With scalar-relativistic PBE0, we obtain for a neutral Na atom interacting with a neutral Rb atom in vacuum (lowest electronic state found, relative to the separated-atom limit) (remark: not checked against measurements) an interaction energy (0.2 Å apart) of 7807.8 eV, an interaction energy (0.25 Å apart) of 4906.2 eV, an interaction energy (0.3 Å apart) of 3213.7 eV, an interaction energy (0.35 Å apart) of 2188.7 eV, an interaction energy (0.4 Å apart) of 1549.7 eV and an interaction energy (0.45 Å apart) of 1137.2 eV.

Calculations on Al(CH3)* + H* → Al* + CH4* on the Rh(211) surface with RPBE//rev-vdW-DF2 (remark: this method puts whole depositions too far uphill) yield a reaction energy (each species adsorbed separately) of 0.24 eV.

With r2SCAN+rVV10, we obtain for trimethoxy(phenyl)silane adsorbed on methylated amorphous SiO2 with 2.8 × 10¹⁴ Si-CH3/cm² and 1.4 × 10¹⁴ OH/cm² (SiOCH model) (lateral cell area: 1.45 nm²) (remark: not checked against measurements; one patch of a glass that a learned potential made; the slab may have a lower form) a molecular adsorption energy (negative if bound) of -1.13 eV.

With r2SCAN+rVV10, we obtain for cluster of 2 Ta atoms on Si(111) terminated by a single H on each top Si atom (minimum-energy geometry found, adsorbate–surface reaction allowed) (remark: it reacts with the surface, and a lower structure may well be missing) a shortest Ta-Ta distance within the cluster of 2.68 Å, a shortest distance to a surface H atom of 1.79 Å, a net Hirshfeld spin moment on the cluster of 0.0 μB and an adhesion energy against the free cluster frozen in this shape (positive if bound) of 8.31 eV.

Calculations on Cl substituting for Al in an off-center position in Al2Ti (Cmmm) (the 4j Al site, with the a axis shorter than b) with r2SCAN (remark: not checked against measurements) yield a formation energy relative to that of Cl's most stable site (extreme Al-rich limit, where a native defect costs no energy) of 1.75 eV, a formation energy relative to that of Cl's most stable site (extreme Ti-rich limit, where a native defect costs no energy) of 0.01 eV and a formation energy relative to that of Cl's most stable site (chemical potentials midway between their two extremes) of 0.60 eV.

With PBEsol ΔSCF on r2SCAN geometries, we obtain for B on Ge's site next to P on Si's site in zinc-blende SiGe (F-43m) (an ordered alloy, charge 0, atom: Ge with 3 Si at 2.41 to 2.43 Å and 1 P at 2.43 Å, 2.4 Å from the defect) (remark: such values missed their lab check; one k-point can split like atoms by about 0.3 eV) a core-level Ge 2p binding-energy shift (relative to the perfect crystal) of 0.36 eV.

With ωB97M-V without VV10//ωB97X-D3(BJ), we obtain for gaseous Al(NH2) (name: amidoaluminium) (remark: not checked against measurements) a mean static electronic polarizability of 7.92 Å³.

With r2SCAN+rVV10, we obtain for 6-atom iridium cluster on the (111) surface of silver (lowest-energy geometry found, no chemical reaction with the support) (remark: this method missed its lab check) a binding energy per atom against isolated adatoms (positive if bound) of 2.15 eV, an energy per atom relative to the bulk metal of 2.14 eV, a binding energy per atom against free atoms (positive if bound) of 5.44 eV, an energy to split into adsorbed clusters of 4 and 2 atoms of 3.34 eV and an energy to split into adsorbed clusters of 3 and 3 atoms of 4.14 eV.

With r2SCAN+rVV10, we obtain for a C atom (in C5HF6O2, which has no bond to the surface; bonded to H and 2 C) of reacted hexafluoroacetylacetone (enol) (split into C5HF6O2 (with no bond to the surface) and H (on N)) on non-crystalline Si3N4 functionalized with NH2 at 4.3 groups/nm² and NH at 4.3 groups/nm² (0.86 nm⁻² coverage) (remark: one small patch, and a learned potential made the glass; the surface is metastable, as it has a lower form; other products may be lower) a bond length C-H of 1.08 Å, a shortest bond length C-C of 1.40 Å, a longest bond length C-C of 1.41 Å and a height above the adsorbate-free surface's top heavy atom of 2.0 Å.

Calculations on [CoCl(H2O)5]⁺ = [CoCl(OH)(H2O)3] + H2O + H⁺ (aqueous) with ωB97M-V/SMD//B3LYP-D4 with 12 explicit outer waters (remark: this method missed its lab check; the method's mean absolute error on like measurements is 1.6 log units) yield a pKa at 25 °C of 11.1 and a standard Gibbs energy of reaction at 25 °C of 63.5 kJ/mol.

Calculations on N on O's site in amorphous In-Ga-Zn oxide (In:Ga:Zn = 3:1:1) (charge -1, as a nitride ion, with N bonded to Zn at 1.98 Å, In at 2.09 Å, In at 2.12 Å, In at 2.14 Å) with r2SCAN (remark: a learned potential made the glass) yield a highest harmonic wavenumber of the defect's atoms, with the host held of 637 cm-1 and a Bader charge of that N of -1.52 e.

With ωB97M-V//PBE0-D3(BJ), we obtain for the gas-phase reaction Al(N(CH3)2)2(CH3O) → Al(N(CH3)2)2 + CH3O (remark: not checked against measurements) a reaction enthalpy at 298 K of 483.9 kJ/mol.

With PBE0-D3(BJ)/SMD//B3LYP-D4, we obtain for the aqueous cleavage of the Si-N bond of Si(NHSiH3)(OH)2-NHSiH3 (a cluster model of silicon nitride) by F⁻ (3 further explicit waters, etchant at 1 mol/L, associative path) (remark: this method missed its lab check; in ωB97M-V/SMD it lies below a neighboring minimum, so is no barrier from that side) a Gibbs energy of the second transition state relative to the separated reactants (H transfer, 25 °C) of 56.2 kJ/mol.

Calculations on C2H5_ads on iridium (211) with rev-vdW-DF2 yield a net Bader charge on the adsorbate of -0.10 e, a work function change on adsorption (one adsorbate per 1.09 nm²) of -0.48 eV and a highest harmonic wavenumber of the adsorbate of 3014 cm-1.

With harmonic transition-state theory on rev-vdW-DF2, we obtain for the bond-breaking step that turns adsorbed Al(CH3)2BrCl into adsorbed Al(CH3)2Cl plus bromine adatom on Al/Sc-terminated Al3Sc(111) (remark: this method missed its lab check on barriers) a log10 of the forward rate constant in s⁻¹ (200 °C) of 11.6, a log10 of the forward rate constant in s⁻¹ (300 °C) of 11.8, a log10 of the forward rate constant in s⁻¹ (400 °C) of 11.9 and a log10 of the backward rate constant in s⁻¹ (300 °C, per site at unit coverages) of 8.4.

With r2SCAN+rVV10//rev-vdW-DF2, we obtain for the reaction CCCHCH(O)O* → CHCC* + HCOO* on W(110) (remark: the same calculation in rev-vdW-DF2 missed its lab check) an activation barrier from the adsorbed reactant of 1.44 eV.